Simulation summary

At the r2SCAN+rVV10 level, Y4BiSb2As (P2/m) shows a volume-normalized absorption cross section of a small nanosphere in water (400–700 nm) of 12 μm²/μm³ and a volume-normalized absorption cross section of a small nanosphere in water (700–1350 nm) of 4.6 μm²/μm³. According to r2SCAN meta-GGA, tetragonal ruthenium zinc phosphide (Ru2Zn2P) (P4/mbm, tetragonal) has an average interband ε₂ between 800 and 2500 nm of 17. At the r2SCAN meta-GGA level, cubic CaTl3 intermetallic (Pm-3m, cubic) shows a Ca–Tl nearest-neighbor distance of 3.41 Å. At the r2SCAN meta-GGA level, Nb3CrGa2C2 (P3m1) shows a volume-normalized absorption cross section of a small nanosphere in water (400–700 nm) of 11 μm²/μm³ and a volume-normalized absorption cross section of a small nanosphere in water (700–1350 nm) of 4.9 μm²/μm³.